First-principles data

HSE06+BSE run on beta-tridymite SiO2 in P6_3/mmc, no. 194 finished: lowest direct exciton binding energy = 1.479 eV, refractive index n at 589 nm with electron-hole interaction = 1.461 [experimental value: refractive index = 1.47 (tridymite, high-temperature form); SiO2 (α-quartz, P3121): exciton binding energy = 0.6 eV (single crystal, approximate, absorption edge minus first exciton peak)]
HSE06+BSE run on scheelite-type LuVO4 in I4_1/a, no. 88 (remark: doubtful) finished: lowest direct exciton binding energy = 1.055 eV, E_opt (first bright exciton) = 3.656 eV, refractive index n at 589 nm with electron-hole interaction = 2.269
HSE06+BSE run on Mg4N2HF in Imma, no. 74 finished: lowest direct exciton binding energy = 0.460 eV
G0W0+BSE run on ordered InSe0.75S0.25 in Pm, no. 6, 2D slab, 1L finished: lowest direct exciton binding energy = 0.548 eV